Within HSE06 hybrid DFT, a (11-20) film of Sc4Pt2CuZn (about 9 Å thick ({110} on the underlying cubic axes), with Ni for the outermost Cu) is found to have a workfunction of 3.6 eV. Within r²SCAN+D3(BJ)-ATM, a monoclinic Sr₅Si₄(0 1 0) slab (C2/m, No. 12) (d_slab = 9.6 Å) is found to have a calculated band gap of 0.0 eV. monoclinic La₅TlSe₂S₂ (Cm, No. 8) was studied in r2SCAN meta-GGA, where its average DOS within approximately ±0.4 eV of the Fermi level equals 0.460 states/eV per atom and its La₅TlSe₄–La₅TlS₄ mixing energy (I4/m endmembers as reference) equals 6.104 meV atom⁻¹. The (100) surface of Mg2ZrRh (I4/mmm) (6.4 Å film) was studied in r2SCAN meta-GGA, where its average DOS within approximately ±0.2 eV of the Fermi level equals 0.898 states/eV per atom.